Calculations on Ba3NiRu2Ir3Sb4As2 (C2) with r2SCAN+rVV10 (remark: doubtful: it includes the strain energy of another functional's geometry) yield a mixing enthalpy with respect to F222 Ba3NiRu2Ir3As6 and F222 Ba3NiRu2Ir3Sb6 of 9.761 meV atom⁻¹.